Simulation summary

We ran PBE on a neutral C-on-Si antisite (site 2 of 2) in TiSiC2 [P3m1] (32-atom cell) and found that its calculated largest energy gap near the Fermi level is 0.897 eV and its calculated E_gap (HOMO-LUMO) is 0.897 eV.